Calculated properties

compound  symmetry  functional  remark  net magnetic moment [μB/atom]
Ca2Y4Ir4Ge3Si3  Cm  r2SCAN meta-GGA  -  0.00
LaSI (lanthanum sulfide iodide)  Pbca  r2SCAN meta-GGA  -  0.00
KNaTlGaF6  P42/mmc  r2SCAN meta-GGA  -  0.00
Na6O(SO4)2  Fm-3m  GGA-PBEsol  -  0.00
RbCuGaSb2O8  Pm  r2SCAN meta-GGA  -  0.00
CuZn2AlS4  I-4  HSE06 hybrid DFT  -  0.00
Ba16V7MoF48  P-1  r2SCAN+U  the magnetic order is undecided  0.01
AlN (aluminum nitride)  P42/mnm  r2SCAN meta-GGA  -  0.00
InAsO4 (indium(III) arsenate)  Pnma  r2SCAN+rVV10  -  0.00
NaSrBi6  Fm-3m  r2SCAN+rVV10  -  0.00
Tl2CuVSe4  Pmn21  r2SCAN+rVV10  -  0.00
Mo2GaB2  Cmmm  r2SCAN meta-GGA  -  0.00
C40 niobium digermanide  -  revTPSS  -  0.00
Cd(OH)F (cadmium hydroxyfluoride)  P-3m1  HSE06+D3  -  0.00
K2CaSi4O10  P-1  r2SCAN+rVV10  -  0.00
Bi12In19ReO48  C2  r2SCANh  the magnetic order is undecided  0.03
Li2Ca9PbNi4Si8O32  P1  r2SCAN meta-GGA  the magnetic order is undecided  0.07
KCo2P2  I4/mmm  r2SCAN meta-GGA  -  0.00
GeV2MoO10  P21  r2SCAN+U  the magnetic order is undecided  0.00
CoSc9Ga2Ta3Nb9O48  P1  r2SCAN meta-GGA  the magnetic order is undecided  0.06
Y2Mg2B2N5Cl  R-3m  r2SCAN meta-GGA  -  0.00
K2MgTiS4  Fddd  r2SCAN+rVV10  -  0.00
CsNi4Sc16Ge4Te16  P-6m2  r2SCAN+rVV10  -  0.00
LuZn8Co15S32  R-3m  HSEsol  -  0.00